DFT results

Within rSCAN, wurtzite BP (+6.75% shear, axes [1-100] and [11-20]) is found to have a hole mass (harmonic mean over directions) of 0.340 m_e, an energy relative to the unstrained cell of 30.85 meV/atom and a shear stress of 12.58 GPa.